Computed values

Formula & System & Theory & Remark & Result \\
\hline
(2×1) Si(100) with one chlorine atom chemisorbed on each atom of the surface dimers & etch step (*Ge)2(*SiCl)SiCl + HCl(g) → (*Ge)(*SiCl)SiCl2 + *GeH (HCl breaking the Si-Ge back bond; Ge in place of two of the site's Si neighbours), 1.18 nm² cell & r²SCAN+rVV10 & its k-points omit Γ, so the gap may be too wide & highest occupied level of the slab (before the step, relative to vacuum) -6.16 eV; lowest unoccupied level of the slab (before the step, relative to vacuum) -4.65 eV \\
SiOCH model surface of methylated a-SiO$_2$ (2.8 Si-CH$_3$/nm², 1.4 OH/nm²) & full inhibitor layer of (dimethylamino)trimethylsilane (bound by SiMe3(NMe2) + H* → SiC3H9* + C2H7N), 1.45 nm² cell, 0.7 molecules per nm² & r²SCAN+rVV10 & another form might fill its gaps; one patch of a glass that a learned potential made; the slab may have a lower form & highest occupied level of the slab (relative to vacuum) -7.05 eV; lowest unoccupied level of the slab (relative to vacuum) -1.24 eV \\
β-Si3N4(0001) with 6.0 NH2 and 6.0 NH per nm² & etch step (*N)2(*NH)SiF + HF(g) → (*N)2SiF2···*NH2 (HF adding across the Si-N back bond (to *NH); biaxially strained by -2%), 1.44 nm² cell & r²SCAN+rVV10 & - & highest occupied level of the slab (before the step, relative to vacuum) -4.36 eV; lowest unoccupied level of the slab (before the step, relative to vacuum) -0.57 eV; change in the cell's outward dipole (at the transition state, from the surface before the step) -0.28 e Å \\